Formula	Space group	Case	Functional	Remark	Result	measured
tau-MnAl	P4/mmm	+0.5% uniaxial strain along [100]	r2SCAN+rVV10	-	electronic DOS in a window of about ±0.2 eV centered on the Fermi energy 0.508 states/eV per atom; ⟨vF⟩ 5.366 10⁵ m/s; DOS spin polarization near EF -45.31 %; highest spin moment of any atom 2.854 μB; strain energy per atom 0.256 meV atom⁻¹; uniaxial normal stress (compression negative) 1.092 GPa	unstrained MnAl (τ, P4/mmm): ordered moment = 1.94 μB (for Mn)
tetragonal La2PtCuC	P4/mmm, No. 123	in the unit cell of La2CoCuC	DFT-r2SCAN	-	electronic DOS in a window of about ±0.2 eV centered on the Fermi energy 0.678 states/eV per atom; direction-averaged Drude plasma frequency 4.594 eV; basal-plane Drude plasma energy ħω_p 3.973 eV; bare c-axis plasma frequency ωp,c 5.635 eV; ρ0λ averaged over transport directions 12.13 10⁻¹⁶ Ω m²; ρλ figure of merit for basal-plane transport 15.78 10⁻¹⁶ Ω m²	-
orthorhombic TaNbP2	Pmm2, No. 25	(010)-plane biaxial strain: +1.5%, cell clamped out of plane	DFT-r2SCAN	-	electronic DOS in a window of about ±0.2 eV centered on the Fermi energy 0.104 states/eV per atom; strain energy per atom 9.902 meV atom⁻¹; average in-plane normal stress (+ tensile, − compressive) 6.446 GPa	-
tetragonal ZrHfZn	I4mm, No. 107	in the unit cell of ZrTiZn	N12	-	electronic DOS in a window of about ±0.2 eV centered on the Fermi energy 0.925 states/eV per atom; ⟨vF⟩ 3.388 10⁵ m/s	-
orthorhombic WRu2Cu	Pmmm, No. 47	-	AM05	-	electronic DOS in a window of about ±0.2 eV centered on the Fermi energy 0.545 states/eV per atom; ⟨vF⟩ 3.601 10⁵ m/s	-
tetragonal Au4Al3	I4/mmm, No. 139	[110], [001] shear strain component = +5.4%	DFT-HSE06	-	electronic DOS in a window of about ±0.2 eV centered on the Fermi energy 0.105 states/eV per atom; strain energy per atom 7.998 meV atom⁻¹; shear stress σs 3.073 GPa	-
tetragonal SrPdAlSi2	I-4m2, No. 119	-	r2SCAN+rVV10	-	electronic DOS in a window of about ±0.2 eV centered on the Fermi energy 0.229 states/eV per atom	-
La2YGa	P4/mmm	on the lattice of La2YSn	WC	doubtful	electronic DOS in a window of about ±0.2 eV centered on the Fermi energy 1.167 states/eV per atom	-
orthorhombic Co4AlIn2Ge	Pmmm, No. 47	+4.5% isotropic strain within the (001) plane	DFT (LDA)	-	electronic DOS in a window of about ±0.2 eV centered on the Fermi energy 0.748 states/eV per atom; DOS spin polarization near EF 17.31 %; highest spin moment of any atom 0.527 μB	-
HfV2C2	R-3m	-	DFT-HSE06	-	electronic DOS in a window of about ±0.2 eV centered on the Fermi energy 0.250 states/eV per atom	-
orthorhombic FeMn3B2	Fmm2, No. 42	+1% isotropic strain within the (001) plane	DFT-r2SCAN	-	electronic DOS in a window of about ±0.2 eV centered on the Fermi energy 1.039 states/eV per atom; strain energy per atom 2.415 meV atom⁻¹; average in-plane normal stress (+ tensile, − compressive) 3.889 GPa	-
ZrTaSi	I4/mmm	-	DFT (LDA)	-	electronic DOS in a window of about ±0.2 eV centered on the Fermi energy 0.482 states/eV per atom	-
TaS2	R-3m	-	r2SCAN+rVV10	-	electronic DOS in a window of about ±0.2 eV centered on the Fermi energy 0.511 states/eV per atom; ⟨vF⟩ 5.223 10⁵ m/s	-
hexagonal Zr4SnC2Se	P-6m2, No. 187	-	vdW-DF	-	electronic DOS in a window of about ±0.2 eV centered on the Fermi energy 0.375 states/eV per atom	-
L12 Pt3Sn	Pm-3m	+1% biaxial strain in the (001) plane	MS0	-	electronic DOS in a window of about ±0.2 eV centered on the Fermi energy 0.304 states/eV per atom; ⟨vF⟩ 3.366 10⁵ m/s; strain energy per atom 3.884 meV atom⁻¹; average in-plane normal stress (+ tensile, − compressive) 2.904 GPa	-
cubic CuS	F-43m, No. 216	-	rev-vdW-DF2	-	electronic DOS in a window of about ±0.2 eV centered on the Fermi energy 0.833 states/eV per atom; ⟨vF⟩ 4.866 10⁵ m/s	-
tetragonal Ti3HfCu2	P4/mmm, No. 123	-	DFT-PBEsol	-	electronic DOS in a window of about ±0.2 eV centered on the Fermi energy 1.118 states/eV per atom; DOS spin polarization near EF 1.89 %; Voigt–Reuss–Hill shear modulus 48.68 GPa; E_VRH 129.8 GPa; elastic modulus C11 186.1 GPa; elastic modulus C12 86.97 GPa	-
TiWZn4	P4/mmm	-	r2SCAN+SOC	-	electronic DOS in a window of about ±0.2 eV centered on the Fermi energy 0.348 states/eV per atom	-
CrCo2In Heusler alloy	-	in the unit cell of TiCo2In	DFT-PBEsol	-	electronic DOS in a window of about ±0.2 eV centered on the Fermi energy 1.215 states/eV per atom; ⟨vF⟩ 1.328 10⁵ m/s; DOS spin polarization near EF 75.94 %; highest spin moment of any atom 1.842 μB	-
tetragonal HfTiMnNi	P4mm, No. 99	-	HSE03	-	electronic DOS in a window of about ±0.2 eV centered on the Fermi energy 0.516 states/eV per atom; ⟨vF⟩ 4.002 10⁵ m/s	-
tetragonal PtCdAgZn	P4mm, No. 99	in the unit cell of PtAuAgZn	DFT-HSE06	-	electronic DOS in a window of about ±0.2 eV centered on the Fermi energy 0.243 states/eV per atom	-
HfTi3C4	Pm-3m	-	rSCAN	-	electronic DOS in a window of about ±0.2 eV centered on the Fermi energy 0.130 states/eV per atom	-
tetragonal PtNi2Ga	P4/mmm, No. 123	-	DFT-HSE06	-	electronic DOS in a window of about ±0.2 eV centered on the Fermi energy 0.231 states/eV per atom; DOS spin polarization near EF -3.16 %; highest spin moment of any atom 0.748 μB	-
Pt2Pd2In	Immm	-	DFT-PBEsol	-	electronic DOS in a window of about ±0.2 eV centered on the Fermi energy 0.836 states/eV per atom	-
rhombohedral BaPdLiGa	R3m, No. 160	in the unit cell of BaPdCuGa	DFT-PBEsol	-	electronic DOS in a window of about ±0.2 eV centered on the Fermi energy 0.750 states/eV per atom; ⟨vF⟩ 3.276 10⁵ m/s	-
orthorhombic NbMoAs2	Imm2, No. 44	-	DFT-HSE06	-	electronic DOS in a window of about ±0.2 eV centered on the Fermi energy 0.299 states/eV per atom; ⟨vF⟩ 5.644 10⁵ m/s	-
hexagonal Os2N	P63/mmc, No. 194	-	DFT-PBEsol	-	electronic DOS in a window of about ±0.2 eV centered on the Fermi energy 0.647 states/eV per atom	-
Li5Cu3	P4/mmm	on the lattice of Au5Cu3	DFT (LDA)	-	electronic DOS in a window of about ±0.2 eV centered on the Fermi energy 0.340 states/eV per atom	-
tetragonal Mg4PdTl	I422, No. 97	-	HSE12s+SOC	-	electronic DOS in a window of about ±0.2 eV centered on the Fermi energy 0.300 states/eV per atom	-
HfCu4Pt	F-43m	-	LAK	-	electronic DOS in a window of about ±0.2 eV centered on the Fermi energy 0.387 states/eV per atom	-
tetragonal BaAuZn2Si	I4mm, No. 107	-	WC	-	electronic DOS in a window of about ±0.2 eV centered on the Fermi energy 0.372 states/eV per atom	-
Ni3SnN	Pm-3m	+3% biaxial strain in the (111) plane, other dimensions held	DFT-HSE06	-	electronic DOS in a window of about ±0.2 eV centered on the Fermi energy 0.435 states/eV per atom; strain energy per atom 23.86 meV atom⁻¹; average in-plane normal stress (+ tensile, − compressive) 10.35 GPa	-